DFT results

Formula	Symmetry	System	Functional	Remark	Result
(1 0 0) magnesium acetylide surface	P42/mnm	15.7-Å-thick slab	HSE06	-	mean NN distance 1.553 angstrom; slab thickness between the outermost nuclei 14.61 angstrom; smallest interatomic separation 1.242 angstrom
(1 0 1) BaO6Sc2Sr2 surface	I4/mmm	12.0-Å-thick slab	HSE06	-	mean NN distance 2.133 angstrom; slab thickness between the outermost nuclei 11.50 angstrom; smallest interatomic separation 1.917 angstrom
(1 1 0) AlZr4 surface	I4/m	19.8-Å-thick slab	r2SCAN	-	mean NN distance 3.022 angstrom; slab thickness between the outermost nuclei 18.64 angstrom; smallest interatomic separation 2.953 angstrom
(11-20) In3Pd2 surface	P-3m1	6.8-Å-thick slab	r2SCAN	-	mean NN distance 2.736 angstrom; slab thickness between the outermost nuclei 4.842 angstrom; smallest interatomic separation 2.683 angstrom
(11-20) GePb4Te5 surface	R-3m	4.5-Å-thick slab	r2SCAN	-	mean NN distance 2.961 angstrom; slab thickness between the outermost nuclei 2.423 angstrom; smallest interatomic separation 2.756 angstrom
(1 0 1) Mn4Nb5W surface	P4/mmm	12.0-Å-thick slab	PBEsol	-	mean NN distance 2.616 angstrom; slab thickness between the outermost nuclei 11.21 angstrom; smallest interatomic separation 2.559 angstrom
(0 1 0) Al4CoNi4Ti surface	Cm	8.1-Å-thick slab	r2SCAN	-	mean NN distance 2.419 angstrom; slab thickness between the outermost nuclei 6.345 angstrom; smallest interatomic separation 2.365 angstrom
(1 1 0) CaCuY2 surface	P4/mmm	12.4-Å-thick slab	r2SCAN	-	mean NN distance 3.058 angstrom; slab thickness between the outermost nuclei 10.53 angstrom; smallest interatomic separation 2.800 angstrom
(11-20) La6NbO12 surface	R-3	10.2-Å-thick slab	r2SCAN	-	mean NN distance 2.186 angstrom; slab thickness between the outermost nuclei 9.609 angstrom; smallest interatomic separation 1.907 angstrom
(0 0 1) Mo5W2 surface	I4/mmm	11.0-Å-thick slab	r2SCAN	-	mean NN distance 2.672 angstrom; slab thickness between the outermost nuclei 9.133 angstrom; smallest interatomic separation 2.629 angstrom
(10-11) Al6Ni surface	R-3	13.8-Å-thick slab	r2SCAN	-	mean NN distance 2.601 angstrom; slab thickness between the outermost nuclei 12.76 angstrom; smallest interatomic separation 2.554 angstrom
GaHSiSr	P3m1	-	r2SCAN	doubtful	mean NN distance 2.101 angstrom; smallest interatomic separation 1.744 angstrom
In4P3As	P3m1	(11-20) surface, 8.4 Å film	HSE06	-	mean NN distance 2.530 angstrom; slab thickness between the outermost nuclei 7.026 angstrom; smallest interatomic separation 2.489 angstrom
(0 0 1) AuIn3 surface	Pmmn	18.1-Å-thick slab	r2SCAN	-	mean NN distance 2.869 angstrom; slab thickness between the outermost nuclei 15.60 angstrom; smallest interatomic separation 2.812 angstrom
(1 1 0) Co4Ga5Mn surface	P4/mmm	4.0-Å-thick slab	PBEsol	-	mean NN distance 2.464 angstrom; slab thickness between the outermost nuclei 2.725 angstrom; smallest interatomic separation 2.432 angstrom
Ag7Cu2	C2/m	(100) surface, 13.0 Å film	r2SCAN	-	mean NN distance 2.687 angstrom; slab thickness between the outermost nuclei 11.72 angstrom; smallest interatomic separation 2.497 angstrom